DFT results

Q: What does PBE0-D3(BJ)//ωB97X-D3(BJ) give for the gas-phase dissociation Fe(CO)3(SMe2) → Fe(CO)3 + Me2S (remark: not checked against measurements; a ground state's spin is unsure)?
A: The dissociation energy at 0 K is 1.28 eV.

Task: estimate the PBE0-D3(BJ)//ωB97X-D3(BJ) result for the gas-phase dissociation Si(OH)(OtBu)3 → Si(OtBu)3 + OH (remark: not checked against measurements).
Answer: dissociation energy at 0 K 5.65 eV

Q: What does PBE0-D3(BJ)//ωB97X-D3(BJ) give for the unimolecular gas-phase decomposition of Ir(O2CH) to Ir + O2CH (remark: not checked against measurements; a ground state's spin is unsure)?
A: The dissociation energy at 0 K is 2.99 eV.

Task: estimate the CCSD(T)//ωB97X-D3(BJ) result for the reaction SiFBr(g) → SiBr(g) + F(g) (remark: not checked against measurements).
Answer: dissociation energy at 0 K 6.25 eV

Q: What does ωB97M-V//ωB97X-D3(BJ) give for the gas-phase dissociation HN3 → NNN + H (parent molecule: hydrazoic acid) (remark: not checked against measurements)?
A: The dissociation energy at 0 K is 3.78 eV.

Q: What does r2SCAN-D4//ωB97X-D3(BJ) give for the gas-phase dissociation Rh(EtCp)(cod) → Rh(EtCp) + cod (cod: 1,5-cyclooctadiene) (remark: not checked against measurements)?
A: The dissociation energy at 0 K is 3.97 eV.

Q: What does r2SCAN-D4//ωB97X-D3(BJ) give for the gas-phase dissociation AsMe2Ph → AsMe2 + Ph (remark: not checked against measurements)?
A: The dissociation energy at 0 K is 2.95 eV.

Q: What does r2SCAN-D4//ωB97X-D3(BJ) give for the reaction RhH(CO)(g) → RhH(g) + CO(g) (remark: not checked against measurements)?
A: The dissociation energy at 0 K is 2.39 eV.

Task: estimate the ωB97M-V//ωB97X-D3(BJ) result for the reaction CFBrI(g) → CFI(g) + Br(g) (remark: not checked against measurements).
Answer: dissociation energy at 0 K 1.97 eV

Q: What does ωB97M-V//ωB97X-D3(BJ) give for the gas-phase dissociation PMe2(OtBu) → PMe(OtBu) + CH3 (remark: not checked against measurements)?
A: The dissociation energy at 0 K is 3.07 eV.

Task: estimate the PBE0-D3(BJ)//ωB97X-D3(BJ) result for the gas-phase dissociation AlMe2(CH2SiMe3) → AlMe2 + CH2SiMe3 (remark: not checked against measurements).
Answer: dissociation energy at 0 K 3.46 eV

Task: estimate the r2SCAN-D4//ωB97X-D3(BJ) result for the gas-phase dissociation BBr2(SH) → BBr2 + SH (remark: not checked against measurements).
Answer: dissociation energy at 0 K 4.26 eV

Task: estimate the B2GP-PLYP-D3(BJ)//ωB97X-D3(BJ) result for the gas-phase dissociation WCl5(OMe2) → WCl4(OMe2) + Cl (remark: not checked against measurements).
Answer: dissociation energy at 0 K 2.87 eV

Task: estimate the PBE0-D3(BJ)//ωB97X-D3(BJ) result for the reaction CF3CHFCHF2(g) → CF3CHFCHF(g) + F(g) (parent molecule: 1,1,1,2,3,3-hexafluoropropane) (remark: not checked against measurements).
Answer: dissociation energy at 0 K 4.82 eV

Q: What does CCSD(T)//ωB97X-D3(BJ) give for the unimolecular gas-phase decomposition of As(CF3) to As + CF3 (remark: not checked against measurements)?
A: The dissociation energy at 0 K is 2.23 eV.

Task: estimate the CCSD(T)//ωB97X-D3(BJ) result for the gas-phase bond cleavage of CH2=CF giving C2HF + H (parent molecule: 1-fluorovinyl radical) (remark: not checked against measurements).
Answer: dissociation energy at 0 K 2.15 eV

Q: What does PBE0-D3(BJ)//ωB97X-D3(BJ) give for the gas-phase dissociation TiMeCl3 → TiMeCl2 + Cl (remark: not checked against measurements)?
A: The dissociation energy at 0 K is 4.16 eV.

Q: What does CCSD(T)//ωB97X-D3(BJ) give for the gas-phase dissociation Mn(EtCp) → Mn + EtCp (remark: not checked against measurements)?
A: The dissociation energy at 0 K is 2.50 eV.

Task: estimate the CCSD(T)//ωB97X-D3(BJ) result for the gas-phase dissociation IrH(CO) → Ir(CO) + H (remark: not checked against measurements; includes a large, rough spin-orbit shift).
Answer: dissociation energy at 0 K 2.81 eV

Q: What does ωB97M-V//ωB97X-D3(BJ) give for the reaction ZrCl3I(g) → ZrCl3(g) + I(g) (remark: not checked against measurements)?
A: The dissociation energy at 0 K is 3.25 eV.

Task: estimate the B2GP-PLYP-D3(BJ)//ωB97X-D3(BJ) result for the gas-phase dissociation dmbd → CH3C(CH2)C(CH2)2 + H (parent molecule: 2,3-dimethyl-1,3-butadiene) (remark: not checked against measurements).
Answer: dissociation energy at 0 K 3.80 eV

Q: What does PBE0-D3(BJ)//ωB97X-D3(BJ) give for the gas-phase dissociation Ir(iPr-amd) → Ir + iPr-amd (iPr-amd: N,N'-diisopropylacetamidinato) (remark: not checked against measurements; includes a large, rough spin-orbit shift)?
A: The dissociation energy at 0 K is 3.08 eV.

Task: estimate the PBE0-D3(BJ)//ωB97X-D3(BJ) result for the reaction C6F14(g) → CF3CF2CF2CF2CF2CF2(g) + F(g) (parent molecule: perfluorohexane) (remark: not checked against measurements).
Answer: dissociation energy at 0 K 5.10 eV

Q: What does ωB97M-V//ωB97X-D3(BJ) give for the gas-phase dissociation Ag(CO) → Ag + CO (remark: not checked against measurements)?
A: The dissociation energy at 0 K is 0.03 eV.

Task: estimate the PBE0-D3(BJ)//ωB97X-D3(BJ) result for the gas-phase dissociation YCl2(OiPr) → YCl(OiPr) + Cl (remark: not checked against measurements).
Answer: dissociation energy at 0 K 5.20 eV

Task: estimate the r2SCAN-D4//ωB97X-D3(BJ) result for the reaction CdF2(g) → CdF(g) + F(g) (remark: not checked against measurements).
Answer: dissociation energy at 0 K 4.41 eV

Q: What does B2GP-PLYP-D3(BJ)//ωB97X-D3(BJ) give for the reaction OsO2Cl2(g) → OsO2Cl(g) + Cl(g) (remark: not checked against measurements)?
A: The dissociation energy at 0 K is 2.57 eV.

Q: What does r2SCAN-D4//ωB97X-D3(BJ) give for the gas-phase dissociation Ru(NMe2)3 → Ru(NMe2)2 + NMe2 (remark: not checked against measurements)?
A: The dissociation energy at 0 K is 2.96 eV.

Task: estimate the CCSD(T)//ωB97X-D3(BJ) result for the unimolecular gas-phase decomposition of Co(NO) to Co + NO (remark: not checked against measurements; a ground state's spin is unsure; lacks the spin-orbit correction).
Answer: dissociation energy at 0 K 1.28 eV

Task: estimate the r2SCAN-D4//ωB97X-D3(BJ) result for the gas-phase dissociation SiMe3(nPr) → SiMe3 + nPr (remark: not checked against measurements).
Answer: dissociation energy at 0 K 3.44 eV

Q: What does B2GP-PLYP-D3(BJ)//ωB97X-D3(BJ) give for the reaction SiCl(SH)(g) → SiCl(g) + SH(g) (remark: not checked against measurements)?
A: The dissociation energy at 0 K is 3.60 eV.

Task: estimate the r2SCAN-D4//ωB97X-D3(BJ) result for the gas-phase dissociation GeCl3(StBu) → GeCl3 + StBu (remark: not checked against measurements).
Answer: dissociation energy at 0 K 2.92 eV